Simulation summary

| Compound | Space group | System | Functional | Remark | Energy of substitution [eV] |
|---|---|---|---|---|---|
| LaCu6In6 | C2/m | Ni(Cu) (site 1 of 2), 1 out of 12 | BLYP | doubtful: it includes the strain energy of another functional's geometry | -0.08 |
| Bi3SbSe3Te3 | Cm | Pb(Bi) (site 2 of 3), 1 out of 9 | r2SCAN+D3(BJ) | - | -0.01 |
| Hg2SeTe | P3m1 | Br(Te) (site 1 of 3), 1 out of 9 | WC | - | -0.08 |
| Sr2AlNbO6 | Fm-3m | Ga substituting for Nb, 1 in 4 | r2SCAN+rVV10 | - | 7.75 |